Simulation summary

r²SCAN ΔSCF on r²SCAN+rVV10 geometries predicts that a surface Cu atom (bonded to 9 Cu, and to Si of the adsorbate; level with the adsorbate-free surface's top heavy atom; Cu-Cu 2.50 to 2.59 Å, Cu-adsorbate Si 2.76 Å) beside reacted SiH3Cl (split into ClH2Si (on Cu) and H (on Cu)) on pristine Cu(111) (coverage = 1.14/nm2) (remark: its lab check passed, but had no case like this; other products may be lower) has a Cu 2p3/2 core-level binding energy relative to EF (calibrated against one experimental peak) of 932.62 eV, a ΔEB(Cu 2p3/2) relative to the substrate line of -0.19 eV, an initial-state Cu 2p3/2 chemical shift referenced to the substrate signal of -0.33 eV and a Cu 2p3/2 XPS shift due to final-state effects, measured from the substrate's own peak of 0.14 eV.